When fluorite-type cobalt disilicide (ε_biax = -1.6% in the (110) plane) is calculated with DFT (PBE), the density of states within about 0.2 eV of the Fermi energy is 0.329 states/eV per atom and the average Fermi velocity is 7.584 10⁵ m/s.
Experiment gives unstrained MnBr2 (CdI2 type, P-3m1) an ordered moment of 5 μB (for Mn). We ran HSEsol on manganese(II) bromide in #12 (under biaxial strain of +1.6% in the (001) plane, other dimensions fixed) and found that its largest atomic spin magnetic moment is 4.556 μB.
When LaPb₃ in #221 is calculated with DFT (PBE) (remark: doubtful), the average Fermi velocity is 5.144 10⁵ m/s.
We ran r2SCAN meta-GGA on Cd₄As₂Se in #187 and found that its mass density is 5.429 g/cc, its lattice constant a is 4.571 Å, its c-axis length is 11.47 Å and its mean first-shell distance at the Cd site is 2.681 Å.
When a sheet of HfZrSe4 (+3% uniaxial strain along a shortest lattice vector) is calculated with DFT (PBE), the conduction-band effective mass is 0.31 mₑ.
We ran r2SCAN meta-GGA on lutetium pyrosilicate in #11 and found that its formation energy is -3.5 eV/atom.
We ran DFT (PBEsol) on TiCoAgAl in #99 and found that its density of states within about 0.2 eV of the Fermi energy is 0.876 states/eV per atom, its Hill-averaged shear modulus GH is 55.59 GPa, its aggregate Young's modulus Y (VRH) is 147.8 GPa, its elastic constant C11 is 195.7 GPa, its elastic constant C12 is 117.3 GPa and its elastic constant C13 is 124.0 GPa.
When lanthanum oxide in #167 is calculated with MACE-MPA-0 (machine-learned potential), the relative energy vs. the Ia3̄ polymorph is 65.36 meV atom⁻¹.
We ran DFT-LDA on spinel V₃O₄ (ε_biax = +2.4% in the (001) plane) and found that its computed energy gap is 0.0 eV.
We ran r2SCAN meta-GGA on Ti₂Si₃C₅ in #156 (remark: doubtful) and found that its conduction-band effective mass is 1.45 mₑ.
When Ba₂LaFe₃O₉ in #164 (under an applied pressure of 10 GPa) is calculated with DFT-LDA, the volumetric change is -4.547 %.
When γ-Nb₄N₃ (ε_biax = +2% in the (001) plane) is calculated with DFT (PBEsol), the cell volume per atom is 12 Å³ per atom.
We ran DFT-LDA on La₃Ti₂AlO₉ in #123 and found that its density of states within about 0.4 eV of the Fermi energy is 0.261 states/eV per atom.
When TaTi3Si4 in Pmmm (+1.6% uniaxial strain along [100], other dimensions held) is calculated with PET-OMAD-S (machine-learned potential), the E(ε) − E(0) is 2.453 meV atom⁻¹ and the uniaxial stress (+ tensile, − compressive) is 3.426 GPa.
When B₂NAs in #12 (ε_biax = -2% in the (001) plane) is calculated with rVV10, the computed energy gap is 0.0 eV.
When a 2D slab of Bi₂O₂ClBr is calculated with DFT (PBEsol), the computed energy gap is 2.5 eV.